Computed values

PBEsol on r2SCAN+rVV10 geometries predicts that perovskite CaTiO3 with 2 Ca replaced by Na and 2 Ti by Nb in a supercell of 8 formula units (one quasi-random cell, stress-free, space group P1, pseudocubic axes a ≤ b ≤ c) (remark: not checked against measurements) has an average Born effective charge of Na along the a axis of 1.13 e, a site-averaged b-axis Born effective charge of sodium of 1.13 e, a mean sodium Born dynamical charge along c of 1.08 e, an average Born effective charge of Ca along the a axis of 2.39 e, a site-averaged b-axis Born effective charge of calcium of 2.41 e and a mean calcium Born dynamical charge along c of 2.49 e.